We ran PBEsol on HSE06 geometries on a Si dangling bond (backed by two O and one Si) with B in place of the Si (charge 0; 1.0 Å into the amorphous SiO2 from the interface; nearest its centre are B at 0.0 Å, O at 1.4 Å and O at 1.4 Å) in a stack of SiO2 on Si(110) (remark: atoms' shifts narrowly missed their lab check; one small model of the interface) and found that its initial-state O 1s core-electron binding energy shift (ΔCEBE) induced by the defect on one atom lying 4.0 Å from its centre, the higher in value of 2 classes at that radius is 0.15 eV and its initial-state contribution to the defect-induced O 1s binding-energy shift of an atom 4.1 Å from the defect's center is -0.01 eV.

We ran PBEsol on HSE06 geometries on an O vacancy with added 2 H (charge +2; 1.4 Å into the amorphous InGaZn4O7 from the interface; nearest its centre are H at 1.2 Å, H at 1.7 Å and O at 2.0 Å) in a stack of a-HfO<sub>2</sub> on a-InGaZn<sub>4</sub>O<sub>7</sub> (remark: atoms' shifts narrowly missed their lab check; one small model of the interface; includes a wider rearrangement of the stack; atoms move off their sites) and found that its initial-state O 1s core-electron binding energy shift (ΔCEBE) induced by the defect on one atom lying 4.2 Å from its centre, the higher in value of 2 classes at that radius is 0.38 eV.